crystal & space group & system & theory & remark & surface energy [J/m2] \\
\hline
In2SnS & I-42d & (110) surface, 6.6 Å film & r2SCAN+D3(BJ)-ATM & - & 0.51 \\
Ti3Mo3Al2 & R32 & (10-10) facet, 8.1 Å slab & r2SCAN+SOC & doubtful: it includes the strain energy of another functional's geometry & 2.32 \\
La2Pt2Au & P4/mbm & (100) surface, 11.5 Å film & DFT (r2SCAN) & - & 1.17 \\
Pd2Au6Al & C2/m & (100) facet, 7.0 Å slab & hybrid DFT (HSE06) & doubtful: it includes the strain energy of another functional's geometry & 0.89 \\
Nb2Mn3Al & P63/mmc & (10-10) facet, 12.5 Å slab & hybrid DFT (HSE06) & doubtful: it includes the strain energy of another functional's geometry & 2.32 \\
Li2NbO3 & C2/m & (010) facet, 8.8 Å slab & DFT (PBEsol) & - & 1.71 \\
ZrTe2 & C2/m & (010) facet, 5.8 Å slab & PET-OMAD-S (machine-learned potential) & - & 0.96 \\
MgIrZn2 & I4/mmm & (100) facet, 3.8 Å slab & hybrid DFT (HSE06) & doubtful: it includes the strain energy of another functional's geometry & 1.11 \\
Y6GaSn2 & P-62m & (10-10) facet, 14.2 Å slab & optB88-vdW & doubtful: it includes the strain energy of another functional's geometry & 1.20 \\
CdHg4ZnS6 & Cm & (010) surface, 18.4 Å film & DFT (r2SCAN) & - & 0.25 \\
CoPd2Ni5 & Immm & (001) facet, 15.0 Å slab & DFT (r2SCAN) & - & 2.13 \\
ScHf2Zr4 & R-3m & (11-20) facet, 4.8 Å slab & DFT (r2SCAN) & - & 1.72 \\
RbBrF2 & R-3m & (11-20) facet, 9.1 Å slab & DFT (r2SCAN) & - & 0.16 \\
MnFe2Ni & I4/mmm & (100) surface, 3.5 Å film & PET-OMat-S (machine-learned potential) & - & 2.29 \\
PdAuAg4 & C2/m & (100) surface, 17.0 Å film & DFT (r2SCAN) & - & 1.10 \\
TaNbW2 & P4/mmm & (110) facet, 9.1 Å slab & PET-OMAD-S (machine-learned potential) & - & 2.97 \\
Zr3CoAl3Sn2 & P-62m & (10-10) facet, 6.0 Å slab & DFT (PBEsol) & - & 1.21 \\
Cu2SiSe3 & Cmc21 & (100) facet, 11.5 Å slab & DFT-LDA & doubtful: it includes the strain energy of another functional's geometry & 0.37 \\
Zr3TiRh4 & P4/mmm & (110) facet, 6.6 Å slab & hybrid DFT (HSE06) & doubtful: it includes the strain energy of another functional's geometry & 1.60 \\
CaSc4Zn5 & P4/mmm & (101) surface, 9.9 Å film & hybrid DFT (HSE06) & doubtful: it includes the strain energy of another functional's geometry & 1.40 \\
Ti6N5 & C2/m & (110) facet, 8.5 Å slab & hybrid DFT (HSE06) & doubtful: it includes the strain energy of another functional's geometry & 2.62 \\
CaY2Se4 & Imma & (110) facet, 14.5 Å slab & WC & doubtful: it includes the strain energy of another functional's geometry & 0.44 \\
Ag9Cu & P4/mmm & (101) surface, 8.5 Å film & HSEsol & doubtful: it includes the strain energy of another functional's geometry & 1.16 \\
NiAlGe & F-43m & (110) surface, 5.9 Å film & hybrid DFT (HSE06) & doubtful: it includes the strain energy of another functional's geometry & 1.52 \\